First-principles data

With SevenNet-l3i5 (machine-learned potential), we obtain for PtZnGa2Al2 (R3m) a shear modulus (VRH average) of 15.68 GPa and a Hill-averaged Young's modulus of 44.35 GPa. Calculations on monoclinic Ti2Si2N4SO (#8) with SevenNet-0+D3(BJ) (machine-learned potential) yield a shear modulus (VRH average) of 57.22 GPa, a Hill-averaged Young's modulus of 143.2 GPa and a Γ-point frequency of the computational cell's topmost phonon branch of 986.9 1/cm. With SevenNet-l3i5 (machine-learned potential), we obtain for tetragonal HfZrTiGeO8 (#82) a shear modulus (VRH average) of 40.80 GPa, a Hill-averaged Young's modulus of 114.8 GPa, a C11 of 355.5 GPa, a C12 of 181.9 GPa, a C13 of 130.3 GPa and a C33 of 276.6 GPa. Calculations on Sn4GeSi4C3 (Cm) with MACE-MPA-0 (machine-learned potential) (remark: doubtful: it relaxed to a cell whose proportions differ from the given one's by over 8%) yield a shear modulus (VRH average) of 27.83 GPa, a Hill-averaged Young's modulus of 74.26 GPa, a Γ-point frequency of the computational cell's topmost phonon branch of 596.5 1/cm and an enthalpy of mixing ΔH_mix from the Cm end members Ge5Si4C3 and Sn5Si4C3 of -5.737 meV per atom. Calculations on InVC2 (P63mc) with PBEsol yield a shear modulus (VRH average) of 46.16 GPa, a Hill-averaged Young's modulus of 125.3 GPa, a C11 of 228.8 GPa, a C12 of 133.4 GPa and a C13 of 92.69 GPa. Calculations on cubic ordered AlAs0.75P0.25 (#215) with PET-MAD-S 1.6+D3(BJ) (machine-learned potential) yield a shear modulus (VRH average) of 41.80 GPa, a Hill-averaged Young's modulus of 105.2 GPa, a Γ-point frequency of the computational cell's topmost phonon branch of 399.5 1/cm, an enthalpy of mixing ΔH_mix from the F-43m end members AlP and AlAs of 5.061 meV per atom, an isotropic Poisson ratio (VRH) of 0.258 and a Vickers hardness predicted by an empirical model of 6.311 GPa. With optB88-vdW, we obtain for trigonal ZrSn3Se8 (#164) (remark: doubtful) a shear modulus (VRH average) of 15.38 GPa, a Hill-averaged Young's modulus of 39.85 GPa, a C11 of 86.29 GPa, a C12 of 29.50 GPa, a C13 of 18.11 GPa and a C33 of 30.84 GPa. With PET-OMAD-S (machine-learned potential), we obtain for orthorhombic Cu2CdSnTe2S2 (#42) a shear modulus (VRH average) of 18.31 GPa, a Hill-averaged Young's modulus of 49.67 GPa and an isotropic Poisson ratio (VRH) of 0.357.